Simulation summary

* MgSiO$_{3}$ (magnesium metasilicate) (#4): DFT-r2SCAN K$_{0}$ 59 GPa [experimental value: MgSiO3 (perovskite (orthorhombic), Pnma): bulk modulus = 246.4 GPa (298 K, adiabatic)]
* ZnO (P63/mmc): DFT-r2SCAN K$_{0}$ 190 GPa [experimental value: ZnO (wurtzite, P63mc): bulk modulus = 143 GPa]
* BeB2O4 (R-3): DFT-r2SCAN K$_{0}$ 267 GPa
* Ba$_{2}$Sr$_{6}$Ti$_{5}$Re$_{3}$O$_{24}$ (#12): r2SCAN+U K$_{0}$ 190 GPa
* Cu$_{2}$O(O$_{2}$) (#13): r2SCAN+U K$_{0}$ 125 GPa
* Ba8V7O22 (C2/m): r2SCAN+U K$_{0}$ 96 GPa
* pyrochlore Er$_{2}$Mn$_{2}$O$_{7}$: r2SCAN+U K$_{0}$ 215 GPa
* RhPS (Pca21): r2SCAN+rVV10 K$_{0}$ 177 GPa
* Lu$_{2}$BeO$_{4}$ (#12): DFT-r2SCAN K$_{0}$ 206 GPa
* ZrNbMn$_{2}$B$_{8}$ (#10): DFT-r2SCAN K$_{0}$ 237 GPa
* TaNbOs$_{6}$C$_{2}$ (#123): DFT-r2SCAN K$_{0}$ 352 GPa
* Sc$_{2}$CHF (#156): r2SCAN+rVV10 K$_{0}$ 128 GPa
* C3S2 (Cmce): r2SCAN+rVV10 K$_{0}$ 8 GPa
* β-LiAsSe$_{2}$: DFT-r2SCAN K$_{0}$ 22 GPa
* KNb$_{4}$O$_{5}$F (#123): DFT-r2SCAN K$_{0}$ 161 GPa
* MnGeO4 (P2/c): DFT-r2SCAN K$_{0}$ 250 GPa
* Li$_{8}$AsCl$_{5}$ (#187): r2SCAN+rVV10 K$_{0}$ 30 GPa
* MgMoN$_{2}$ (#160): DFT-r2SCAN K$_{0}$ 260 GPa
* Fe$_{2}$Pd$_{6}$B (#225): DFT-r2SCAN K$_{0}$ 178 GPa
* Ti2V5Al (P4/mmm): DFT-PBEsol K$_{0}$ 133 GPa
* WBO$_{4}$ (#141): DFT-r2SCAN K$_{0}$ 281 GPa
* BaZr(BO$_{3}$)$_{2}$ (barium zirconium borate) (#148): DFT-r2SCAN K$_{0}$ 97 GPa
* IrOsO$_{4}$ (#109): DFT-r2SCAN K$_{0}$ 303 GPa
* CoB (cobalt monoboride) (#63): DFT-r2SCAN K$_{0}$ 301 GPa
* Zr$_{2}$MoN$_{3}$ (#63): DFT-r2SCAN K$_{0}$ 285 GPa
* MnAl$_{2}$Si (#136): DFT-r2SCAN K$_{0}$ 131 GPa
* CrRu$_{7}$Si$_{8}$ (#146): DFT-r2SCAN K$_{0}$ 222 GPa
* Ca3Y7Co9RuC10 (P2): DFT-r2SCAN K$_{0}$ 120 GPa
* Ba$_{4}$Tc$_{3}$O$_{12}$ (#166): DFT-PBEsol K$_{0}$ 126 GPa
* PbFe$_{4}$PoO$_{9}$ (#26): DFT-r2SCAN K$_{0}$ 79 GPa
* BeGe$_{5}$Sb$_{2}$ (#115): DFT-r2SCAN K$_{0}$ 64 GPa
* LaFe$_{4}$Al$_{8}$ (#1): DFT-r2SCAN K$_{0}$ 104 GPa